Simulation summary

crystal, space group, system, measured, method, remark, surface energy σ [J/m^2]
AlTi8Sb2(110), No. 12, 11.8 Å slab, -, DFT-HSE06, doubtful: it includes the strain energy of another functional's geometry, 1.92
CaF2(311), No. 225, 11.5 Å slab, CaF2 (Fm-3m): surface energy 0.45 J/m² (experimental), r²SCAN+rVV10, -, 1.26
TaTiScO6(100), No. 102, 9.4 Å slab, -, DFT-PBEsol, -, 1.01
PdSbF6(001), No. 225, 4.2 Å slab, -, WC, doubtful: this method may have relaxed the cell to another structure than the given one, 0.20
Ni2PtFe6(001), No. 12, 10.5 Å slab, -, DFT-HSE06, doubtful: it includes the strain energy of another functional's geometry, 1.93
KIrSe2, R-3m, "(11-20) surface, 5.8 Å film", -, DFT-HSE06, doubtful: it includes the strain energy of another functional's geometry, 0.86
Nb5Ru3, P4/mmm, "(110) surface, 6.7 Å film", -, DFT-r2SCAN, -, 2.31
Zr3Hf2ScN6(010), No. 12, 14.4 Å slab, -, DFT-PBEsol, -, 3.12
AlNi5(10-10), No. 189, 7.4 Å slab, -, DFT (LDA), doubtful: it includes the strain energy of another functional's geometry, 3.37
YbNiGa, Pnma, "(001) surface, 7.3 Å film", -, PET-OMat-S (machine-learned potential), -, 1.38
InAuPdY(110), No. 216, 4.8 Å slab, -, SevenNet-0 (machine-learned potential), -, 0.75
CrBa2O3F(100), No. 129, 9.8 Å slab, -, PET-OMat-S (machine-learned potential), -, 0.77